[HSE] tetragonal SrTiO3, point defect Mo_{Ti}, charge +1, spin 1/2, about C1 symmetry, nucleus: O with 1 Mo at 1.96 Å, 1 Ti at 1.99 Å and 2 Sr at 2.70 to 2.72 Å, 1.96 Å from the atom with the most spin (remark: some of the distortion may be the host's own): principal ¹⁷O hyperfine value (smallest in size) = 7.01 MHz, principal ¹⁷O hyperfine value (middle in size) = 8.79 MHz, principal ¹⁷O hyperfine value (largest in size) = -17.9 MHz, core-polarization part of the isotropic ¹⁷O hyperfine coupling = 5.66 MHz